According to r2SCAN, an O atom (bonded to 3 Ga; 2.69 Å from the defect) (the lower in shift of 2 such) at an O vacancy holding one H (charge +1; as H on metal; the missing O was bonded to 3 Ga; nearest metals Ga at 2.0 Å, Ga at 2.0 Å, Ga at 2.2 Å, Ga at 3.1 Å and Ga at 3.3 Å) in amorphous form of Ga2O3 (remark: not checked against measurements; a learned potential made the glass; without the cell's charged background, about 0.2 eV higher per unit of positive charge; with the core hole its sign may differ) has an initial-state chemical shift of the O 1s binding energy from its mean in the defect-free film of 0.08 eV and an initial-state chemical shift of the O 1s XPS binding energy from the same atom's defect-free value of 0.32 eV.
At the HSE06 level, a N atom occupying an O lattice site complexed with a Zn atom occupying an In lattice site in bixbyite In2O3 (Ia-3, cubic) (ground-state structure at each charge state q) (remark: an unsure charge correction; not checked against measurements) shows a relaxation volume at charge +4, Fermi level at the top of the valence band of 17.0 Å^3 and an Ω_rel for q = +4 with E_F at the conduction-band minimum of 40.8 Å^3.
According to r²SCAN+rVV10, the band of the Al-O stretch of OH bonded to two Al (2 modes per cell) at the reacting site after the step O-H* + Si(nPr)Cl3 → O-Si(nPr)Cl2* + HCl on hydroxylated α-Al2O3(0001), with 15.3 bridging OH per nm² (1.4 nm² cell) (remark: such values missed their lab check in r2SCAN+rVV10; the product may have lower forms; less sure, as it couples to atoms that were held) has a min. harmonic freq. in the band of 683 cm-1 and a highest harmonic frequency in the band of 693 cm-1.
At the r²SCAN+rVV10//rev-vdW-DF2 level, the reaction Ru(tmm)(CO)3* → Ru(tmm)(CO)2* + CO* on Ru(10-15) precovered with 2.4 tmm per nm² (1.69 nm² cell, tmm: trimethylenemethane) (remark: the same calculation in rev-vdW-DF2 missed its lab check on clean surfaces' barriers; a ligand is bound by another atom than usual) shows a transition-state energy relative to the adsorbed reactant of 0.04 eV.
At the r²SCAN+rVV10 level, the etch step (*N)2(*NH)SiH + HF(g) + H2O(g) → (*N)2SiHF···*NH2 + H2O(g) (HF adding across the Si-N back bond (to *NH), with H2O as the proton's relay) on (0001) face of β-Si3N4 carrying 6.0 Si–H and 6.0 NH per nm² (cell area 1.50 nm²) (remark: charges from the smooth valence density) shows a Bader charge on the reacting Si in the TS of 3.01 e, a Bader charge on the reacting N in the TS of -1.88 e, a Bader charge on the reacting F in the TS of -0.84 e and a Bader charge on the reacting O in the TS of -1.31 e.
At the DD-PBE0 on HSE06 geometries level, Y on Al's site next to a vacancy of N in wurtzite AlN (P63mc) (charge 0, spin 1/2, about Cs symmetry, nucleus: N with 4 Al at 1.87 to 1.89 Å, 4.18 Å from the atom with the most spin, mean of 2 alike) shows an isotropic hyperfine parameter A_iso of ¹⁴N of 8.29 MHz, a nitrogen-14 anisotropic hyperfine parameter (A∥ − a)/2 of 1.09 MHz, a ¹⁴N quadrupole coupling constant e²qQ/h of -0.08 MHz and a net spin within the atom's Voronoi cell of 0.021 electrons.
At the HSE06 level, an Al atom occupying a Si lattice site complexed with a Hf atom occupying a Si lattice site in alpha-quartz SiO2 (P3221, trigonal) (charge 0, spin 1/2, about C1 symmetry, nucleus: Si with 4 O at 1.60 to 1.62 Å, 5.46 Å from the atom with the most spin) (remark: HSE06, which gave the structure, may spread the hole too far; the isotropic part lacks core polarization) shows a ²⁹Si principal hyperfine coupling constant (smallest in magnitude) of 0.31 MHz, a median-magnitude eigenvalue of A(²⁹Si) of 0.96 MHz and a ²⁹Si principal hyperfine coupling constant of largest magnitude of 1.00 MHz.
At the harmonic transition-state theory on r²SCAN+rVV10//rev-vdW-DF2 level, the reaction ScBr3* + SiH3* → ScBr2* + SiH3Br* on Sc/Si-terminated ScSi(010) (axes c < a < b) (remark: the same calculation in rev-vdW-DF2 missed its lab check on barriers; no saddle, and the path may rise further) shows a 200 °C forward rate constant per site at unit coverages, log10(k/s⁻¹) of -9.9, a 300 °C forward rate constant per site at unit coverages, log10(k/s⁻¹) of -6.1, a 400 °C forward rate constant per site at unit coverages, log10(k/s⁻¹) of -3.4 and a log10 of the site-normalized backward rate constant in s⁻¹ at unit coverages, 300 °C of 9.0.
According to HSE06 ΔSCF on r²SCAN geometries, a Zn atom (neighbours O at 1.87, 1.92, 1.96 and 2.21 Å; nearest metal Zn at 2.60 Å; 2.49 Å from the defect) at an O vacancy (charge +2; the missing O was bonded to 1 In and 2 Zn; nearest metals In at 2.2 Å, Zn at 2.3 Å, Zn at 2.5 Å, In at 3.2 Å and In at 3.7 Å) in amorphous oxide of In and Zn in the atomic ratio 5:1 (remark: not checked against measurements; a learned potential made the glass; without the cell's charged background, about 0.2 eV higher per unit of positive charge) has a ΔE_B(Zn 2p) with respect to the pristine-film Zn average of 0.45 eV.
At the r2SCAN level, the recoil ejection of In from the surface of amorphous InGaZnO4 after 7.7 per nm² O-to-2 F replacements on the bare surface (In kicked along the outward surface normal, bonded by 2 In-O and 4 In-F bonds, 1.78 Å beneath the topmost atom, 1.16 nm² supercell, T = 0 K) (remark: not checked against measurements; a learned potential made the glass) shows a ΔE for removal of neutral In to infinity (all atoms frozen) of 14.11 eV.
At the CCSD(T)//ωB97X-D3(BJ) level, the protolytic elimination of C2H6 from Al(C2H5)(OH)2 + H2O to form Al(OH)3 in the gas phase (remark: the same calculation in ωB97M-V missed its lab check on activation energies) shows a H(TS) − H(separated reactants) at 298 K on the singlet (S = 0) surface of -2.4 kJ mol⁻¹.
According to HSE06 on r²SCAN geometries, a Zn atom (bonded to 4 O and 1 H; to 4 O without the defect; 2.16 Å from the defect) at interstitial H (charge -1; as H on metal; nearest metals In at 1.8 Å, In at 2.1 Å, Zn at 2.2 Å, Zn at 2.4 Å and Zn at 3.2 Å) in amorphous In-Ga-Zn oxide (In:Ga:Zn = 1:1:4) (remark: such values missed their lab check; a learned potential made the glass; usually not the lowest form at this charge) has a C_Q(⁶⁷Zn) of 24.2 MHz.
At the LC-ωPBE-D3(BJ)/SMD//B3LYP-D4 level, the aqueous cleavage of the Si-C bond of SiF3-CH2OH (a cluster model of a low-k film, as made or after a plasma) by F⁻ (microsolvated by 3 extra waters, 1 mol/L etchant, associative route) (remark: this method missed its lab check; the change with temperature is unreliable) shows a log10 of the pseudo-first-order Eyring rate constant per bond in s⁻¹ at 80 °C and 1 mol/L etchant of -5.7.
At the HSE06-D3(BJ)//r²SCAN+rVV10 level, the etch reaction CaF2(s) + 2 PMe3(g) → CaF2(PMe3)2(g) of bulk CaF2 crystal (Fm-3m) (remark: only r2SCAN+rVV10 has a lab check's verdict) shows an overall reaction energy per atom removed of 2.88 eV.
According to r²SCAN on HSE06 geometries, a C atom occupying an O lattice site complexed with a C atom occupying an O lattice site in HfO2 (Pca21, orthorhombic) (charge +1, spin 1/2, on the O site with 4 Hf at a mean 2.18 Å and the O site with 4 Hf at a mean 2.18 Å, about C1 symmetry, nucleus: O with 4 Hf at 2.12 to 2.26 Å, 2.82 Å from the atom with the most spin) (remark: the electron may be partly the host's own) has a ¹⁷O NQCC of -1.59 MHz and a net spin within the atom's Voronoi cell of 0.018 electrons.
According to harmonic transition-state theory on rev-vdW-DF2, the reaction N(CH3)2* → CH3NCH2* + H* on Co/Si-terminated CoSi(100) precovered with 12.8 Si per nm² (1.17 nm² cell) (remark: this method missed its lab check on clean surfaces' barriers; the surface itself rearranges; the barrier may be too high, as the path starts above the reactants' lowest state) has a log10 of the site-normalized backward rate constant in s⁻¹ at unit coverages, 300 °C of 1.6.